{"formula": "SrTe2", "sg": "I4/mcm", "case": "(100) surface, 3.5 Å film", "xc": "DFT-HSE06", "surface energy [J/m²]": 0.45}
{"formula": "hexagonal yttrium disilicide", "case": "Pt-for-Si substitution, substituted fraction x = 1/16", "xc": "DFT-r2SCAN", "remark": "doubtful: the k-mesh, or the interpolation on it, may be too coarse", "change in volume per atom [%]": -0.307}
{"formula": "NiVZr", "sg": "Amm2", "xc": "r2SCAN+rVV10", "density of states within about 0.4 eV of the Fermi level [states/eV per atom]": 1.095}
{"formula": "RhRu5", "sg": "R32", "xc": "DFT-r2SCAN", "density of states within about 0.2 eV of the Fermi level [states/eV per atom]": 0.868}
{"formula": "Zr3Ti3GeSi2", "sg": "P31m", "xc": "optB86b-vdW", "density of states within about 0.4 eV of the Fermi level [states/eV per atom]": 0.801}
{"formula": "ScLiK2Cl6", "sg": "I4/m", "case": "(100) surface plane, t_film = 10.3 Å", "xc": "DFT-r2SCAN", "ionization energy [eV]": 7.22}
{"formula": "AgAu3", "sg": "P63/mmc", "xc": "DFT-r2SCAN", "volume [Å³ per atom]": 17.5}
{"formula": "Ta6W5Al", "sg": "C2/m", "case": "Zr substituting for W (site 3 of 3), 1 in 10", "xc": "DFT-r2SCAN", "lattice constant a [Å]": 7.938, "lattice constant b [Å]": 13.79, "lattice constant c [Å]": 4.576, "mean distance from the doped site to its 14 nearest neighbours [Å]": 3.034, "change in volume per atom [%]": 1.615}
{"formula": "Sn2AuCo3", "sg": "P-3m1", "case": "(10-10) surface plane, t_film = 3.7 Å", "xc": "DFT-PBEsol", "magnetic moment [μB per atom]": 0.78}
{"formula": "gamma titanium aluminide", "case": "Cr-for-Al substitution, substituted fraction x = 1/16", "xc": "BEEF-vdW", "density of states within about 0.4 eV of the Fermi level [states/eV per atom]": 0.902}
{"formula": "Li2BaGeO4", "sg": "I-42m", "case": "(100) surface, 13.4 Å film", "xc": "HISS+SOC", "calculated band gap [eV]": 5.30}
{"formula": "Au4In4Te7Se", "sg": "Cm", "xc": "DFT-HSE06", "formation energy [eV per atom]": -0.37}
{"formula": "Ba6Mg2In", "sg": "Fmmm", "case": "(100) surface, 6.1 Å film", "xc": "SG4", "work function [eV]": 2.39}
{"formula": "Ru3MoV2", "sg": "P4/mmm", "xc": "SOGGA", "density of states within about 0.2 eV of the Fermi level [states/eV per atom]": 1.034}
{"formula": "SrCaAg2O4", "sg": "P-1", "xc": "SevenNet-l3i5 (machine-learned potential)", "volume [Å³ per atom]": 15.0}
{"formula": "SnPo", "sg": "F-43m", "case": "(110) surface plane, t_film = 12.7 Å", "xc": "rVV10", "electron affinity [eV]": 4.47}
{"formula": "Sc3Co8Cu", "sg": "Cm", "case": "Ru substituting for Co (site 2 of 4), 1 in 24", "xc": "DFT-r2SCAN", "lattice constant a [Å]": 8.366, "lattice constant b [Å]": 4.836, "lattice constant c [Å]": 8.398, "mean distance from the doped site to its 6 nearest neighbours [Å]": 2.500, "change in volume per atom [%]": 1.074}
{"formula": "Ir6Sc2B", "sg": "Fm-3m", "case": "(111) surface plane, t_film = 13.8 Å", "xc": "DFT (LDA)", "work function [eV]": 5.02}
{"formula": "Pd4Ni2La2B", "sg": "I4/mmm", "xc": "DFT-PBEsol", "formation energy [eV per atom]": -0.55}
{"formula": "NiTiSi4", "sg": "C2/m", "case": "neutral Ni antisite on the Ti site, supercell of 36 atoms", "xc": "rev-vdW-DF2", "density of states within about 0.4 eV of the Fermi level [states/eV per atom]": 0.378}
{"formula": "Ge11SiC4", "sg": "Pm", "xc": "revTPSS", "calculated gap between filled and empty levels [eV]": 0.000}
{"formula": "CoCr3Te8", "sg": "C2/m", "case": "two-dimensional structure, number of layers: 2", "xc": "r2SCAN+rVV10", "mean distance to the nearest neighbour [Å]": 2.619, "height between the outermost atoms [Å]": 9.295, "mean spacing of the layers [Å]": 6.032}
{"formula": "LuH2O2Cl", "sg": "P21/m", "case": "neutral vacant Cl site, 24 atoms per supercell, pure elements as reference", "xc": "MACE-MPA-0 (machine-learned potential)", "formation energy [eV]": 2.58}
{"formula": "Li2PdZnO4", "sg": "P2/m", "xc": "HSEsol", "volume [Å³ per atom]": 9.1}
{"formula": "HgBa2AsSb", "sg": "P21/m", "case": "(010) surface plane, t_film = 14.1 Å", "xc": "DFT-r2SCAN", "surface energy [J/m²]": 0.60}
{"formula": "ZnHg4Se2Te3", "sg": "R3m", "case": "(11-20) surface plane, t_film = 4.4 Å", "xc": "HISS", "calculated smallest direct gap [eV]": 2.347}
{"formula": "YHBrI", "sg": "P63mc", "case": "two-dimensional structure, number of layers: 3", "xc": "HSE06+D3", "calculated smallest direct gap [eV]": 4.083}
{"formula": "palladium(II) bromide", "sg": "P42/mnm", "case": "Se-for-Br substitution, 12.5% Se-doped", "xc": "r2SCAN+rVV10", "density of states within about 0.4 eV of the Fermi level [states/eV per atom]": 0.475}
{"formula": "BiSbSSe2", "sg": "P2/m", "xc": "HSE06+D3(BJ)", "remark": "doubtful: the gap is so narrow that the bands may be inverted", "electron effective mass [electron masses]": 0.11}
{"formula": "ZnAu8Hf2", "sg": "Immm", "case": "(001) surface plane, t_film = 6.3 Å", "xc": "DFT-r2SCAN", "density of states within about 0.2 eV of the Fermi level [states/eV per atom]": 0.268}
{"formula": "4H-germanium", "case": "substitutional W dopant (site 2 of 2), substituted fraction x = 1/32", "xc": "r2SCAN+rVV10", "net spin moment of the cell [μB]": 2, "largest spin moment on one atom [μB]": 1.284}
{"formula": "CaIrO3-type sodium zinc fluoride", "case": "neutral H at an interstitial site, supercell of 30 atoms", "xc": "DFT-r2SCAN", "remark": "doubtful", "net spin moment of the cell [μB]": 0.259, "largest spin moment on one atom [μB]": 0.059}